[LDA] Hf₃SSe₂Te₃, neutral antisite Se on the S sublattice in a sheet, 36 atoms per supercell: vacuum work function = 5.0 eV
[r²SCAN] Cr₂CoB₂ (space group P4/mbm), neutral B monovacancy, 40-atom cell, chemical potentials of the pure elements: formation energy = 1.9 eV